{"formula": "reaction SiHCH2CHCH2* → CH2CHCH2* + SiH* on Ni-terminated δ-Ni2Si(100) (axes b < a < c)", "xc": "RPBE//rev-vdW-DF2", "remark": "not checked against measurements", "reaction energy (each species adsorbed separately) [eV]": -0.01}
{"formula": "Al(acac) adsorbed on Al-terminated RuAl(100)", "case": "acac: acetylacetonate", "xc": "optB88-vdW//rev-vdW-DF2", "remark": "the same calculation in rev-vdW-DF2 missed its lab check", "formation energy (against Al(s), CH4(g), H2O(g) and H2(g)) [eV]": 2.17}